With DFT (r2SCAN), we obtain for γ-molybdenum monocarbide (space group P$\bar{6}$m2) a lowest zone-centre optic mode frequency (negative when imaginary) of 509.3 cm-1.